Computed values

Ge2 O8 Si1 Sn1 (P2, monoclinic) by PBE (remark: doubtful: it includes the strain energy of another functional's geometry) -> energy of mixing from SnGe3O8 and SnSi3O8 in the P2 structure -7.305 meV/atom